First-principles data

LaPd<sub>2</sub>Ga [P6<sub>3</sub>/mmc, #194] by MACE-MPA-0 (machine-learned potential) → volume 21.1 Å³ per atom
TiPSe [Immm, #71], lattice parameters set to ZrPSe values by PET-OMat-S (machine-learned potential) (remark: without LO-TO splitting) → top optical phonon 402 cm⁻¹
ordered GaTe<sub>0.5</sub>Se<sub>0.25</sub>S<sub>0.25</sub> [R3m, #160] by HISS → calculated smallest direct gap 1.705 eV
Sr<sub>2</sub>Sn [Fm-3m, #225] by SCAN → hole mass (harmonic mean over directions) 0.551 m_e
ordered Mg<sub>0.5</sub>Hg<sub>0.5</sub>S [P-4m2, #115], -3% strain applied along the [100] axis by PBEsol → energy relative to the unstrained cell 3.333 meV/atom, uniaxial stress, positive in tension -1.474 GPa
nitrate of potash [R32, #155] by r2SCAN → lowest optical phonon at the zone centre (negative if imaginary) -65.79 cm⁻¹
Sc<sub>2</sub>HfO [P6<sub>3</sub>/mmc, #194] by SevenNet-0 (machine-learned potential) (remark: doubtful: it relaxed to a cell whose proportions differ from the given one's by over 8%) → shear modulus (Hill average) 17.52 GPa, Young's modulus (Hill average) 50.59 GPa, elastic constant C11 236.5 GPa, elastic constant C12 217.8 GPa, elastic constant C13 81.19 GPa, elastic constant C33 184.8 GPa
Ca4Au4AsP3 [Fmm2] by PBEsol → volume 20.9 Å³ per atom
YCoAl<sub>5</sub> [P4/mmm, #123], +1% strain applied along the [100] axis by OFR2 → volume 16.9 Å³ per atom
MgSc<sub>3</sub>Co<sub>2</sub> [P4/mmm, #123] by WC (remark: doubtful: it includes the strain energy of another functional's geometry) → energy of formation -0.27 eV per atom
TaIrGe [P-6m2, #187] by r2SCAN (remark: doubtful) → mean Fermi velocity 5.023 10⁵ m/s
Sr<sub>3</sub>Ca<sub>3</sub>GeO<sub>8</sub> [C2/m, #12], (001)-plane biaxial strain: +3% by PBEsol → static permittivity 22.3
CdZn<sub>2</sub>S<sub>3</sub> [P3m1, #156], (11-20)-plane biaxial strain: +2.4% by LDA → mean electron mass 0.14 electron masses
rhombohedral perovskite LaCuO<sub>3</sub> by HSEsol → lowest optical phonon at the zone centre (negative if imaginary) -403.5 cm⁻¹
W4SiGe7 [Imm2] by PET-OMAD-S (machine-learned potential) → transverse speed of sound in a polycrystal 3.446 km/s, elastic Debye temperature 462.3 K
ordered Sr<sub>2</sub>Sb<sub>0.5</sub>As<sub>0.5</sub> [Cmcm, #63] by PBEsol → volume 33.9 Å³ per atom
Cu2ZnGeTeS3 [Cm] by SevenNet-0 (machine-learned potential) → energy of formation -0.36 eV per atom
Cd<sub>3</sub>Zn<sub>4</sub>S<sub>7</sub> [R3m, #160] by PBEsol (remark: doubtful) → static permittivity 9.6
La3As2Se [C2/m] by HSE06 → volume 29.0 Å³ per atom
TiGaSi [Cmcm, #63], (001)-plane biaxial strain: -2.4% by r2SCAN → longest distance from Ga to its first shell of neighbours 3.133 Å, strain normal to the (001) plane 1.389 %
ordered CuInSe<sub>0.5</sub>S<sub>0.5</sub>Te [C2, #5] by PBEsol → elastic Debye temperature 219.4 K
Y2InC [R-3m] by LAK → volume 23.8 Å³ per atom
Hf<sub>3</sub>VCN<sub>3</sub> [Pmmm, #47] by r2SCAN (remark: doubtful) → volume 11.4 Å³ per atom
CdHg2ZnTe4 [P-4m2] by r2SCAN+rVV10+SOC → energy of formation -0.34 eV per atom
ordered CuAlS<sub>0.5</sub>Se<sub>1.5</sub> [C2, #5] by PET-OMAD-S+D3(BJ) (machine-learned potential) → bulk modulus 81 GPa
Co<sub>4</sub>NiPtGa<sub>6</sub> [I4/mmm, #139], under 15 GPa pressure by PBEsol → density of states within about 0.4 eV of the Fermi level 0.392 states/eV per atom
Ga<sub>5</sub>AlN<sub>6</sub> [Cmmm, #65] by PBEsol → lowest optical phonon at the zone centre (negative if imaginary) 154.4 cm⁻¹, mean electronic relative permittivity 7.625, long-wavelength refractive index (mean over directions) 2.761
Zn<sub>3</sub>SiGe<sub>2</sub>P<sub>6</sub> [C2, #5] by HSE06 → energy of formation -0.28 eV per atom
InGa3Te2Se2 [R3m], -0.5% biaxial strain in the (0001) plane by HSE06+D3(BJ) → volume 26.9 Å³ per atom
NaAgF<sub>2</sub> [P6<sub>3</sub>/mmc, #194] by PBEsol+D3(BJ) → mean electronic relative permittivity 2.956, long-wavelength refractive index (mean over directions) 1.719, birefringence (extraordinary less ordinary index) -0.089
Mg2YPd2 [I4/mmm] by r2SCAN → volume 20.1 Å³ per atom
Rb<sub>3</sub>ScCl<sub>6</sub> [R-3, #148] by PBEsol → bulk modulus 16 GPa